First-principles data

Task: estimate the HSE12 result for Ag2Cu2GaInSc2 (P-4m2) ((1,1) superlattice).
Answer: K_0 99 GPa